First-principles data

crystal & symmetry & theory & remark & result \\
\hline
Rh6ZnGaSn4 & P6/mmm & MACE-MPA-0 (machine-learned potential) & - & elastic constant C44 48.90 GPa; Poisson's ratio (Hill average) 0.303; longitudinal speed of sound in a polycrystal 4.545 km/s; transverse speed of sound in a polycrystal 2.417 km/s; elastic Debye temperature 299.8 K \\
RuPdZn$_{2}$ & No. 123 & PET-OMAD-S (machine-learned potential) & - & elastic constant C44 108.4 GPa; Poisson's ratio (Hill average) 0.342; longitudinal speed of sound in a polycrystal 4.983 km/s; transverse speed of sound in a polycrystal 2.445 km/s; elastic Debye temperature 344.5 K \\
AlB2 & P6/mmm & PET-OMAD-S (machine-learned potential) & - & elastic constant C44 26.81 GPa; highest zone-centre vibration of the computed cell 952.5 cm⁻¹; Poisson's ratio (Hill average) 0.262 \\
Sc$_{4}$Au$_{3}$ & No. 166 & SevenNet-l3i5 (machine-learned potential) & - & elastic constant C44 23.74 GPa; Poisson's ratio (Hill average) 0.383; longitudinal speed of sound in a polycrystal 3.616 km/s; transverse speed of sound in a polycrystal 1.575 km/s; elastic Debye temperature 190.2 K \\
RbCuS & I4/mmm & DFT (PBEsol) & - & elastic constant C44 -2.54 GPa \\
SrCa$_{2}$Te$_{3}$ & No. 164 & PET-OMat-S+D3(BJ) (machine-learned potential) & - & elastic constant C44 33.18 GPa; Poisson's ratio (Hill average) 0.247; longitudinal speed of sound in a polycrystal 3.946 km/s; transverse speed of sound in a polycrystal 2.288 km/s; elastic Debye temperature 236.0 K \\
MgTiAuZn & No. 216 & PBEsol+SOC & - & elastic constant C44 82.88 GPa; Poisson's ratio (Hill average) 0.320; longitudinal speed of sound in a polycrystal 4.529 km/s; transverse speed of sound in a polycrystal 2.332 km/s; elastic Debye temperature 307.6 K \\
CdIn$_{2}$GeAs$_{4}$ & No. 121 & DFT (r2SCAN) & - & elastic constant C44 39.68 GPa; Poisson's ratio (Hill average) 0.285; longitudinal speed of sound in a polycrystal 4.216 km/s; transverse speed of sound in a polycrystal 2.313 km/s; elastic Debye temperature 256.3 K \\
Ag$_{3}$Co & No. 139 & EAM (force field) & not the ground state & elastic constant C44 65.29 GPa; Poisson's ratio (Hill average) 0.344; longitudinal speed of sound in a polycrystal 4.261 km/s; transverse speed of sound in a polycrystal 2.078 km/s; elastic Debye temperature 278.0 K \\
B$_{4}$NP$_{2}$As & No. 160 & DFT (PBEsol) & - & elastic constant C44 122.6 GPa; Poisson's ratio (Hill average) 0.265; Vickers hardness (empirical estimate) 14.96 GPa; longitudinal speed of sound in a polycrystal 9.052 km/s; transverse speed of sound in a polycrystal 5.122 km/s; elastic Debye temperature 770.3 K \\
TaGaAl$_{2}$ & No. 139 & PET-OMat-S (machine-learned potential) & - & elastic constant C44 79.23 GPa; Poisson's ratio (Hill average) 0.256; longitudinal speed of sound in a polycrystal 5.374 km/s; transverse speed of sound in a polycrystal 3.077 km/s; elastic Debye temperature 403.6 K \\
InGa4As4Sb & R3m & PET-OMAD-S (machine-learned potential) & - & elastic constant C44 25.84 GPa; Poisson's ratio (Hill average) 0.282; Vickers hardness (empirical estimate) 4.296 GPa; longitudinal speed of sound in a polycrystal 4.146 km/s; transverse speed of sound in a polycrystal 2.285 km/s; elastic Debye temperature 259.8 K \\
CsLaSe$_{2}$ & No. 164 & PET-OMat-S (machine-learned potential) & - & elastic constant C44 11.44 GPa; Poisson's ratio (Hill average) 0.282; longitudinal speed of sound in a polycrystal 3.198 km/s; transverse speed of sound in a polycrystal 1.761 km/s; elastic Debye temperature 175.0 K \\
ScRuNiIn & No. 216 & BLYP & - & elastic constant C44 56.14 GPa; Poisson's ratio (Hill average) 0.336; longitudinal speed of sound in a polycrystal 4.798 km/s; transverse speed of sound in a polycrystal 2.384 km/s; elastic Debye temperature 310.3 K \\
SrNiZnGa & No. 160 & MACE-MPA-0 (machine-learned potential) & - & elastic constant C44 9.84 GPa; Poisson's ratio (Hill average) 0.314; longitudinal speed of sound in a polycrystal 3.710 km/s; transverse speed of sound in a polycrystal 1.931 km/s; elastic Debye temperature 229.1 K \\
La$_{2}$CoCuC & No. 123 & SevenNet-0 (machine-learned potential) & - & elastic constant C44 10.83 GPa; Poisson's ratio (Hill average) 0.345; longitudinal speed of sound in a polycrystal 4.080 km/s; transverse speed of sound in a polycrystal 1.982 km/s; elastic Debye temperature 241.9 K \\